Within r2SCAN+rVV10, monoclinic Ge1 Nb2 Te4 (P21/c) is found to have a volume per atom of 26.7 Å³ per atom.
Within r2SCAN, rhombohedral Ag1 F2 Na1 (R-3m) is found to have a high-frequency dielectric constant ε∞ (r2SCAN) of 2.71.
Within r2SCAN+rVV10, monoclinic Hf2 O3 Te1 (P21/c) is found to have a volume per atom of 15.6 Å³ per atom.
Within r2SCAN+rVV10, La2SnO (P4/nmm) is found to have a surface energy for the energetically favored orientation and termination of 0.61 J m-2 and a work function of the most stable termination of the lowest-energy surface of 3.40 eV.
Within r2SCAN, orthorhombic CdAl2O4 (cadmium aluminate) (Pnma) is found to have a high-frequency dielectric constant ε∞ of 3.72, a minimum optical phonon frequency at q = 0 of 78 1/cm and a maximum phonon frequency ω_max at Γ (with NAC) of 783 1/cm.
Within r2SCAN, tetragonal N5 Nb4 (I4/m) is found to have a ρλ of 15.2 10⁻¹⁶ Ω m², a best-axis resistivity scaling figure of merit ρ0 × λ of 7.1 10⁻¹⁶ Ω m², a ρλ along the worst axis of 35.5 10⁻¹⁶ Ω m² and a transport spin polarisation Pt (negative for minority spin) of 0.00 %.
monoclinic Ba15 Eu1 O40 Sc16 (Pm) was studied in r2SCAN, where its bulk modulus B equals 108 GPa.
A (111) slab of cubic Ag7 Mn1 O12 (F-43m) (slab: large) was studied in RPBE (remark: relaxed again to a volume 9% larger than its try's), where its RPBE-calculated adsorption energy E_ads for OH equals 1.23 eV, its RPBE-calculated adsorption energy E_ads for OOH equals 4.04 eV and its E_ads(OH) − E_ads(OOH) (RPBE) equals -2.81 eV.
Within r2SCAN+rVV10, 1T-silicon ditelluride is found to have a ΔHf of 0.04 eV atom⁻¹.
Within r2SCAN+U, lanthanum iron garnet (La3Fe5O12) is found to have a volume per atom of 13.0 Å³ per atom.
trigonal As1 Nb1 S2 (P-3m1) was studied in r2SCAN, where its calculated bandgap energy equals 0.00 eV.
The (011) surface of Co2NiGe3 (Pnma) (slab: large) was studied in BEEF-vdW, on RPBE's structures (remark: relaxed again to a b axis 7% longer than its try's), where its BEEF-vdW hydrogen adsorption energy E_ads equals -0.24 eV, its BEEF-vdW chlorine adsorption energy E_ads equals -0.97 eV and its ΔE_H* − ΔE_Cl* from BEEF-vdW equals 0.72 eV.